Simulation summary

According to DFT-HSE06, ZrTiN (C2/m, no. 12) (remark: doubtful: it includes the strain energy of another functional's geometry) has a formation energy of -1.32 eV/atom. According to HSE06+D3(BJ), an ultrathin sheet of Hf2TiSe2Te4 (C2/m, no. 12) (1L) (remark: doubtful: it includes the strain energy of another functional's geometry) has a formation energy of -0.90 eV/atom. According to DFT-HSE06, Ag3Cu2 (P4/nmm, no. 129) (remark: doubtful: it includes the strain energy of another functional's geometry) has a formation energy of 0.04 eV/atom. According to PET-MAD-S 1.6 (machine-learned potential), InAu2Sb (P4/mmm, no. 123) has a formation energy of -0.08 eV/atom.